Simulation summary

Crystal & Space group & System & Method & Remark & Result & expt. \\
\hline
CrI$_{3}$ & Pm$\bar{3}$m & - & LDA+SOC & - & net magnetic moment 1.1 μB per atom & CrI3 (phase not stated): saturation moment per atom 0.775 μB (approximate) \\
Fe$_{14}$AlGe & Cmmm & - & GGA-PBEsol & - & lowest optical phonon at the zone centre (negative if imaginary) 89.19 cm⁻¹ & - \\
Ti4NiAg & P4/mmm & +1% biaxial strain in the (110) plane & GGA-PBEsol & - & volume 16 Å³ per atom & - \\
CaZnPH & P6$_{3}$mc & - & SevenNet-l3i5 (machine-learned potential) & without LO-TO splitting & highest zone-center phonon frequency 1352 cm⁻¹ & - \\
TiW$_{2}$TaSi$_{4}$ & Pmm2 & - & PET-OMAD-S (machine-learned potential) & - & bulk modulus 193 GPa & - \\
TaMo$_{2}$B$_{2}$ & P4/mbm & (001) plane strained biaxially by +2.4%, remaining dimensions unchanged & MVS & - & density of states within about 0.2 eV of the Fermi level 0.531 states/eV per atom & - \\
NaCrSe$_{2}$ & P$\bar{3}$m1 & at a pressure of 3 GPa & GGA-PBEsol & - & change in volume -4.934 % & - \\
ordered Mg$_{0.25}$Zn$_{0.75}$Se$_{0.75}$Te$_{0.25}$ & Amm2 & - & GGA-PBEsol & - & formation energy -0.7 eV per atom & - \\
SrPtO$_{3}$ & Imma & - & GGA-PBEsol & - & formation energy -1.6 eV per atom & - \\
C$_{3}$H$_{12}$GaN & R3m & - & rVV10 & doubtful & mean electron effective mass 2.17 electron masses & - \\
Cu$_{3}$AlGa$_{2}$Te$_{6}$ & Cm & Cm-ordered, unlike-pair fraction 33% & GGA-PBEsol & - & volume 27 Å³ per atom & - \\
BaV$_{3}$O$_{8}$ & C2/m & +1% isotropic strain within the (001) plane & PET-OMat-S (machine-learned potential) & - & volume 16 Å³ per atom & - \\
CrV2MoN4 & P-3m1 & -1% biaxial strain in the (0001) plane & GGA-PBEsol & - & density of states within about 0.2 eV of the Fermi level 0.371 states/eV per atom; energy relative to the unstrained cell 4.446 meV/atom; mean in-plane stress, positive in tension -8.109 GPa & - \\
V$_{2}$Pt$_{3}$ & Immm & +1.5% isotropic strain within the (100) plane & r²SCAN & - & lattice constant a 2.690 Å; lattice constant b 3.883 Å; lattice constant c 14.03 Å; density 15.57 g/cm³; mean distance to the nearest neighbour 2.678 Å; shortest distance from Pt to its first shell of neighbours 2.675 Å & - \\
Fe$_{7}$Co$_{5}$PtNi & P4mm & at a pressure of 10 GPa & OFR2 & - & density of states within about 0.4 eV of the Fermi level 0.809 states/eV per atom; spin polarisation near the Fermi level -64.61 %; largest spin moment on one atom 2.896 μB & - \\
Fe$_{4}$IrNiSi$_{2}$ & P$\bar{4}$m2 & - & PBEsol+DMFT & - & largest lasting moment of a d shell in the paramagnet 2.407 μB; largest instantaneous moment of a d shell 2.647 μB & - \\
Pt$_{5}$Pd$_{2}$Zn & I4/mmm & - & PBEsol+DMFT & - & largest lasting moment of a d shell in the paramagnet 0.045 μB; largest instantaneous moment of a d shell 0.732 μB; mass enhancement of the quasiparticles 1.027 & - \\
Ca$_{2}$LuPd$_{7}$P$_{3}$ & I$\bar{4}$m2 & - & MACE-MPA-0 (machine-learned potential) & - & elastic constant C44 27.19 GPa; Poisson's ratio (Hill average) 0.358; longitudinal speed of sound in a polycrystal 4.292 km/s; transverse speed of sound in a polycrystal 2.020 km/s; elastic Debye temperature 259.4 K & - \\
Y2PdMn3Ga4 & P-4m2 & - & HSE12s & - & density of states within about 0.2 eV of the Fermi level 0.374 states/eV per atom; spin polarisation near the Fermi level 11.33 %; largest spin moment on one atom 4.511 μB & - \\
H$_{4}$Hg$_{2}$P$_{2}$BrCl & Pmm2 & - & MACE-MPA-0+D3(BJ) (machine-learned potential) & - & volume 20 Å³ per atom & - \\
KReF$_{6}$ & Fm$\bar{3}$m & - & r²SCAN & doubtful: the average over energy may be far from the value at the Fermi level itself, and can even change the other way & density of states within about 0.2 eV of the Fermi level 1.024 states/eV per atom & - \\
Ti$_{2}$CoSb & P2$_{1}$/m & - & PET-OMat-S (machine-learned potential) & - & volume 17 Å³ per atom & - \\
BaCrF$_{6}$ & Fm$\bar{3}$m & parallel spin alignment & HSE & doubtful: the run may have ended in a false, metastable or unconverged electronic or spin state & calculated band gap 0.0 eV & - \\
ScInGe & Cmcm & - & SOGGA & - & volume 20 Å³ per atom & - \\
Ba$_{2}$Mg$_{3}$Sb$_{2}$O$_{2}$ & I4/mmm & - & GW (G0W0@r2SCAN) & - & calculated band gap 1.8 eV & - \\
MnTaSe$_{3}$ & P2$_{1}$/m & at a pressure of 1 GPa & rVV10 & - & longest distance from Mn to its first shell of neighbours 3.030 Å; change in volume -2.470 % & - \\
FeAg$_{3}$F$_{7}$ & Cmmm & - & LAK & - & net magnetic moment 0.4 μB per atom & - \\
LaNi$_{4}$Al$_{3}$ & R$\bar{3}$m & - & PET-OMat-S (machine-learned potential) & - & bulk modulus 107 GPa & - \\
TaNb$_{2}$MoC$_{4}$ & P1 & atomic ordering with P1 symmetry & r2SCAN+SOC & doubtful: the cells may differ in a second way, such as a distortion that only some of them made, so their differences needn't come from the stated change & density of states within about 0.4 eV of the Fermi level 0.284 states/eV per atom & - \\
Fe$_{2}$Ru$_{9}$Cu & P4/mmm & +0.75% isotropic strain within the (001) plane & v2-sregTM & - & calculated band gap 0.0 eV & - \\
NbSn & I4/mmm & +1.6% uniaxial strain along [001] & r²SCAN & - & density of states within about 0.2 eV of the Fermi level 0.690 states/eV per atom; mean Fermi velocity 3.658 10⁵ m/s; energy relative to the unstrained cell 2.844 meV/atom; uniaxial stress, positive in tension 2.647 GPa & - \\
C$_{18}$H$_{4}$Cl$_{4}$As$_{4}$S$_{4}$ & P$\bar{1}$ & +3% strain along the [001] axis, no transverse cell relaxation & r2SCAN+D3(BJ) & - & calculated band gap 0.9 eV & - \\